Na2EuF6 (Amm2) | r²SCAN | calculated VBM–CBM gap: 0.06 eV
ZnIn5 (C2/m) | r²SCAN | V_zz(Zn): -1.82 ×10²¹ V/m² | (V_xx − V_yy)/V_zz at the Zn site: 0.97 | absolute value of the nuclear quadrupole coupling constant of zinc: 5.38 MHz | highest NQR transition frequency for Zn: 1.43 MHz
WO3 (R-3c) | r²SCAN | spin-orbit-corrected cohesive energy E_coh: 6.29 eV atom⁻¹; vs observed: WO3 (P21/c): cohesive energy 2439.8 kJ/mol (enthalpy of atomisation at 298.15 K)
CsIO3 (R3m) | r²SCAN | modulus of rigidity: 14.3 GPa | Young's modulus (Y): 35.6 GPa | Poisson ratio: 0.24 | ρ: 4.96 g/cm^3 | bulk modulus −V(∂P/∂V): 22.8 GPa | elastic anisotropy index Aᵁ: 0.30; vs observed: CsIO3 (phase not stated): density 4.85 g/cm³ (298 K)